compound; space group; case; theory; remark; isotropic ¹³C hyperfine coupling constant [MHz]; dipolar ¹³C hyperfine coupling constant T (A∥ = a_iso + 2T) [MHz]
C; Fd-3m; Mg on C's site next to O on C's site, charge +2, spin 1, about C3v symmetry, nucleus: C with 4 C at 1.53 to 1.54 Å, 3.71 Å from the atom with the most spin, mean of 6 alike; r2SCAN on HSE06 geometries; in a test radical the isotropic part was over 25% off the all-electron value; 2.72; 0.93
4H-carborundum; P6₃mc, No. 186; point defect Au_Si, 4H polytype, charge 0, spin 3/2, on the hexagonal site of Si, about C3v symmetry, nucleus: C with 4 Si at 1.87 to 1.89 Å, 4.8 Å from the atom with the most spin, mean of 3 alike; r2SCAN on HSE06 geometries; in a test radical the isotropic part was over 25% off the all-electron value; 4.55; 1.07